First-principles data

compound & symmetry & case & observed & theory & remark & result \\
\hline
MoRuAl & I4mm & (110) surface, 4.2 Å film & - & r²SCAN & - & average nearest-neighbor distance ⟨d_NN⟩ 2.476 Å; geometric slab thickness excluding atomic radii 2.395 Å; minimum interatomic distance 2.456 Å \\
O1 Zn1(0 0 1) slab & Pnma, #62 & 7.8 Å slab & O1 Zn1 (P63mc): electron affinity = 4.35 eV (approximate) & HSE06 & - & EA 3.19 eV \\
hcp Al & P63/mmc, #194 & - & - & r2SCAN+D3(BJ)-ATM & - & DOS near E_F (about ±0.4 eV) 0.385 states/eV per atom \\
Ga1 In7 S1 Se7 & Pm, #6 & neutral v_{In} center (site 2 of 7), 32 atoms per supercell & - & SCAN+rVV10 & - & computed maximum gap around the Fermi energy 0.850 eV; computed energy separation between the highest filled and lowest empty states 0.000 eV \\
Ge9 Si7 & Pmm2, #25 & neutral v_{Si} center (site 4 of 7), supercell of 32 atoms, under germanium-rich conditions & - & PBEsol & - & defect formation energy 2.54 eV \\
Ge1 In1 S3 & - & Te_{S} center in a sheet, with 16.7% tellurium & - & LDA & doubtful & EA 4.86 eV \\
Cd3 Mg2 S5(1 0 0) slab & Imm2, #44 & 8.1 Å slab & - & mTASK & - & E_vac − E_VBM 6.45 eV \\
Ga1 Se2 Y1 & R3m, #160 & - & - & PBEsol & - & V/N 24.8 A^3/atom \\
Mn2 S8 Zr3 & C2/m, #12 & - & - & HSE06 & - & computed band gap 1.25 eV \\
Cd1 Cl2 O2 Pb2 & C2/m, #12 & - & - & optB86b-vdW & - & computed band gap 2.34 eV \\
zircon-type YVO4 & - & Ir_{V} center, with 16.7% iridium & - & HSE06 & - & cell parameter a 7.136 Å; c-axis lattice parameter 6.325 Å; mean dopant–neighbour distance over the 4 closest atoms 1.827 Å; per-atom volume change ΔV/V_0 1.358 % \\
Ag1 Au2 Ca1 Zn2(10-10) slab & P-3m1, #164 & 7.7 Å slab & - & r2SCAN+SOC & - & computed band gap 0.00 eV \\
Pt1 Rh4 Ta5(1 1 0) slab & P4/mmm, #123 & 4.0 Å slab & - & PET-OMat-S (machine-learned potential) & - & surface energy σ 2.45 J m-2 \\
Sc4 Se3 Te1 & Pm-3m, #221 & - & - & PET-OMat-S (machine-learned potential) & - & compression modulus 74 GPa \\
As1 S2 Sb2 & C2/m, #12 & Al_{Sb} center (3-fold site), 1-in-12 replacement & - & HSE06+D3(BJ) & - & computed maximum gap around the Fermi energy 0.737 eV; computed energy separation between the highest filled and lowest empty states 0.737 eV \\
P6 Pd5 Pt1 Sr4 & Immm, #71 & neutral v_{Pd} center (site 3 of 3), 32 atoms per supercell & - & r²SCAN & - & DOS near E_F (about ±0.4 eV) 0.339 states/eV per atom \\
Bi1 O8 Sb1 Sc2(0 1 0) slab & Cmmm, #65 & 10.4 Å slab & - & r2SCAN+D3(BJ)-ATM & - & E_vac − E_VBM 7.56 eV \\
Al2 Pt4 Sc1 Y1 & P-6m2, #187 & neutral v_{Al} center, 32-atom cell, chemical potentials of the pure elements & - & SG4 & doubtful: it includes the strain energy of another functional's geometry & defect formation energy 3.23 eV \\
C4 Mo2 Si1 Ti1 & P3m1, #156 & neutral v_{C} center (next to 1 Mo and 3 Ti), 32-atom cell, chemical potentials of the pure elements & - & r²SCAN & doubtful: the cell, or its vacuum, may be too small for this result & defect formation energy 1.24 eV \\
Y5AuTe4 & - & (001) film, about 9 Å thick (on the ordered crystal's own axes), with Gd for the outermost Y & - & r²SCAN & - & DOS near E_F (about ±0.2 eV) 0.494 states/eV per atom; spin polarization near E_F -32.25 %; largest atomic spin magnetic moment 6.913 Bohr magnetons \\
Ba8 Ir1 O2 & P-1, #2 & neutral v_{Ba} center (9-fold site), 33 atoms per supercell & - & HSE06 & doubtful: the average over energy may be far from the value at the Fermi level itself, and can even change the other way & DOS near E_F (about ±0.4 eV) 0.691 states/eV per atom \\
NiAl2 & I4/mmm & Si substituting for Al (10-fold site), 1 in 20 & - & r²SCAN & - & substitutional energy -0.02 eV \\
Cu2 Ga1 Ru1 Sc4 & R-3m, #166 & neutral v_{Ga} center, 32 atoms per supercell & - & PBEsol & - & DOS near E_F (about ±0.4 eV) 0.684 states/eV per atom \\
Ca1 O5 Sr1 W1 & P1, #1 & - & - & PBEsol & - & average electron effective mass 3.25 m_0 \\
Cd2 Hg1 Se1 Te2 & Cm, #8 & - & - & PBEsol & - & computed band gap 0.00 eV \\
Pt4 Ta3(1 1 0) slab & I4/mmm, #139 & 9.5 Å slab & - & r2SCAN+SOC & - & vacuum work function 4.87 eV \\
Cu1 H1 Li1 P1 S4 & P1, #1 & - & - & PET-OMAD-S (machine-learned potential) & doubtful: the cell and its end members may not have kept one structure & formation energy referenced to the P1 phases of Cu2HPS4 and Li2HPS4 1.144 meV per atom \\
Cd2 Hg2 S3 Te1 & Pm, #6 & neutral Hg_{Te} center, 32 atoms per supercell & - & r²SCAN & - & average outward displacement of the defect's nearest neighbors -0.001 Å; largest displacement of a host atom 0.800 Å \\
C1 Hf2 N4 Ti3(1 1 0) slab & I4mm, #107 & 8.7 Å slab & - & r²SCAN & - & DOS near E_F (about ±0.2 eV) 0.338 states/eV per atom \\
Ge2 Mo1 Ti2(1 0 0) slab & P4/mbm, #127 & 13.2 Å slab & - & r2SCAN+SOC & - & vacuum work function 4.30 eV \\
As1 Ta3(1 1 0) slab & I-4, #82 & 14.5 Å slab & - & r²SCAN & - & surface energy σ 1.88 J m-2 \\
Sn2 Sr1 Te3(11-20) slab & P-3m1, #164 & 4.5 Å slab & - & PET-OMat-S (machine-learned potential) & - & surface energy σ 0.19 J m-2 \\